Within GGA-PBEsol, a (11-20) slab of rhombohedral LaZnPS (R-3m) (4.3 Å slab) is found to have a surface energy of 0.5 J m⁻².

A (001) slab of α-NaHg (7.7 Å slab) was studied in GGA-PBEsol, where its surface energy equals 0.3 J m⁻².

Within r²SCAN, a (101) slab of tetragonal Pd3ZnIn2 (P4/mmm) (6.0 Å slab) is found to have a surface energy of 1.3 J m⁻².

Within HSE, a (110) slab of tetragonal Ti2VCN2 (I4/mmm) (8.3 Å slab) (remark: doubtful: it includes the strain energy of another functional's geometry) is found to have a surface energy of 1.5 J m⁻².

Within r²SCAN, a (11-20) slab of rhombohedral HfTiV2N4 (R3m) (4.5 Å slab) is found to have a surface energy of 2.6 J m⁻².

The (010) surface of Ba2HgAsSb (P21/m) (14.1 Å film) was studied in r²SCAN, where its surface energy equals 0.6 J m⁻².

Within WC, a (010) slab of monoclinic Ca2Fe2Ge2N (C2/m) (3.9 Å slab) (remark: doubtful: it includes the strain energy of another functional's geometry) is found to have a surface energy of 1.6 J m⁻².

Within rMS-RPBEl, a (100) slab of tetragonal CaPdAgSi2 (I-4m2) (6.3 Å slab) (remark: doubtful: it includes the strain energy of another functional's geometry) is found to have a surface energy of 1.1 J m⁻².

The (11-20) surface of Zr2NiP2 (P63/mmc) (7.5 Å film) was studied in GGA-PBEsol, where its surface energy equals 2.2 J m⁻².

A (11-20) slab of trigonal Ag4CuIn (P3m1) (7.3 Å slab) was studied in MACE-MPA-0 (machine-learned potential), where its surface energy equals 0.5 J m⁻².

A (110) slab of CsCl-type CaPd (14.7 Å slab) was studied in PET-OMat-S (machine-learned potential), where its surface energy equals 0.6 J m⁻².

Within vdW-DF, the (101) surface of V3Ni2 (I4/mmm) (9.9 Å film) (remark: doubtful: it includes the strain energy of another functional's geometry) is found to have a surface energy of 2.7 J m⁻².

Within r²SCAN, a (110) slab of tetragonal HfTiCoIn (P4mm) (8.4 Å slab) (remark: doubtful: it includes the strain energy of another functional's geometry) is found to have a surface energy of 1.5 J m⁻².

A (110) slab of tetragonal Pd4CuAl3 (P4/mmm) (4.3 Å slab) was studied in r²SCAN+SOC (remark: doubtful: it includes the strain energy of another functional's geometry), where its surface energy equals 1.4 J m⁻².

Within GGA-PBEsol, a (001) slab of tetragonal YGe (I41/amd) (5.3 Å slab) is found to have a surface energy of 1.1 J m⁻².

Within PET-OMAD-S+D3(BJ) (machine-learned potential), a (010) slab of monoclinic Ga2AlB2P5 (Cm) (3.5 Å slab) is found to have a surface energy of 1.1 J m⁻².

The (100) surface of MgZn2WN4 (I-42m) (7.0 Å film) was studied in HSE, where its surface energy equals 2.3 J m⁻².

Within r²SCAN+SOC, a (100) slab of monoclinic Pt4CuGa (C2/m) (5.5 Å slab) (remark: doubtful: it includes the strain energy of another functional's geometry) is found to have a surface energy of 1.8 J m⁻².

A (110) slab of tetragonal PtAg3Zn4 (P4/mmm) (10.2 Å slab) was studied in optPBE-vdW (remark: doubtful: it includes the strain energy of another functional's geometry), where its surface energy equals 1.0 J m⁻².

Within HSE, a (11-20) slab of rhombohedral Mg2Cd3SeTe4 (R3m) (4.5 Å slab) is found to have a surface energy of 0.2 J m⁻².

Within HSE, a (100) slab of tetragonal MnCoNi2 (I4/mmm) (6.9 Å slab) (remark: doubtful: it includes the strain energy of another functional's geometry) is found to have a surface energy of 1.4 J m⁻².

The (100) surface of Hf8Si (I4/mmm) (13.9 Å film) was studied in HSE (remark: doubtful: it includes the strain energy of another functional's geometry), where its surface energy equals 2.0 J m⁻².

Within HSE, a (100) slab of monoclinic CaMg2Zn9 (C2/m) (8.5 Å slab) (remark: doubtful: it includes the strain energy of another functional's geometry) is found to have a surface energy of 0.9 J m⁻².

A (001) slab of cubic LaFeF6 (Fm-3m) (12.8 Å slab) was studied in GGA-PBEsol, where its surface energy equals 0.5 J m⁻².

A (100) slab of CrB-type LaGa (8.9 Å slab) was studied in r²SCAN, where its surface energy equals 1.1 J m⁻².

The (001) surface of V2W5 (C2/m) (13.7 Å film) was studied in HISS (remark: doubtful: it includes the strain energy of another functional's geometry), where its surface energy equals 4.4 J m⁻².

The (0001) surface of YF3 (P-3c1) (6.9 Å film) was studied in HISS+SOC (remark: doubtful: it includes the strain energy of another functional's geometry), where its surface energy equals 0.6 J m⁻².

Within BEEF-vdW, a (100) slab of tetragonal Ti4Nb4Zn (I4/mmm) (14.0 Å slab) (remark: doubtful: it includes the strain energy of another functional's geometry) is found to have a surface energy of 2.2 J m⁻².

A (11-20) slab of rhombohedral AgCuZn2 (R-3m) (6.9 Å slab) was studied in SOGGA (remark: doubtful: it includes the strain energy of another functional's geometry), where its surface energy equals 1.4 J m⁻².

A (11-20) slab of hexagonal Hf2AsP (P63/mmc) (5.5 Å slab) was studied in LDA (remark: doubtful: it includes the strain energy of another functional's geometry), where its surface energy equals 2.1 J m⁻².

A (010) slab of orthorhombic TaRuSi (Pnma) (3.8 Å slab) was studied in BEEF-vdW (remark: doubtful: it includes the strain energy of another functional's geometry), where its surface energy equals 2.6 J m⁻².

Within SevenNet-0 (machine-learned potential), a (110) slab of tetragonal VMo8 (I4/mmm) (13.2 Å slab) is found to have a surface energy of 2.5 J m⁻².